Computed values

r2SCAN+rVV10 predicts that one HF molecule on free-standing graphene with a divacancy whose 4 rim atoms are replaced by O (in the physisorbed state) has a max. atomic displacement (sheet) of 0.03 angstrom and a total spin magnetic moment of 0.00 μ_B.

BEEF-vdW on rev-vdW-DF2 geometries gives an ordered monolayer of the phosphonic acid C11H23O3P (R-PO(OH)2 → RPO3H* + ½ H2, R = undec-10-enyl) on clean Mo(110) single-crystal surface (2-molecule cell, 4.09 molecules/nm²) (remark: this kind of calculation missed its lab check; such changes were mostly too negative) a coating-induced work function change of -2.12 eV.

r2SCAN predicts that one additional Ru atom in an amorphous SiOₓ network with x = 1.5 (charge state q = 0, lowest-energy site per supercell, averaged over supercells) (remark: the glass is a bond-switching model) has a total magnetic moment of 0 μ_B.

r2SCAN + a Boltzmann size-effect model gives bcc V (single-crystalline, (111) top surface, in-plane current with I ⟂ [10-1], specularity parameter p = 0 at all surfaces) (remark: the mean free path is too short for Boltzmann transport to be reliable) a ρ_film (5 nm, 295 K) of 32.5 μΩ cm, a ρ_film (10 nm, 295 K) of 30.9 μΩ cm and a ρ_film (20 nm, 295 K) of 30.2 μΩ cm.